Simulation summary

Q: What does DFT-r2SCAN give for AgUO₄ (space group Cmmm)?
A: The net moment is 0.0 μB/atom.

Q: What does DFT-r2SCAN give for CaZn₃O₄ (space group Cm)?
A: The energy of formation is -1.9 eV/atom.

Q: What does r²SCAN+rVV10 give for AgBi₂GaO₅ (space group Pcca)?
A: The net moment is 0.0 μB/atom.

Task: estimate the r²SCAN+U result for HgFeVO₄ (space group F-43m).
Answer: largest atomic moment 3.80 μB, magnetisation 0.00 T and lead of parallel spins over the best other order -16 meV per magnetic atom